Simulation summary

Calculations on a neutral vacant nitrogen site (Va$_{\mathrm{N}}$) in CN$_2$NbW$_2$ (P-6m2, hexagonal) (24 atoms/cell) with PBE yield an average DOS within approximately ±0.4 eV of the Fermi level of 0.326 states/eV per atom.
Calculations on a neutral Ti vacancy in TiTaSi4 (Amm2) (30-atom cell) with r2SCAN yield an average DOS within approximately ±0.4 eV of the Fermi level of 0.291 states/eV per atom.
With r2SCAN, we obtain for a neutral Sr vacancy in SrRh2 (Fd-3m) (24-atom cell) an average DOS within approximately ±0.4 eV of the Fermi level of 1.128 states/eV per atom.
Calculations on a neutral vacant palladium site (Va$_{\mathrm{Pd}}$) in L12 Pd$_3$Sc (32 atoms/cell) with PBEsol (remark: doubtful) yield an average DOS within approximately ±0.4 eV of the Fermi level of 0.511 states/eV per atom.